Al1 Fe1 Nb1 O6 [P1, triclinic] | r2SCAN+U | formation energy per atom -2.38 eV atom⁻¹
K1 O3 Pd1 Sm1 [C2/m, monoclinic] | r²SCAN | formation energy per atom -2.19 eV atom⁻¹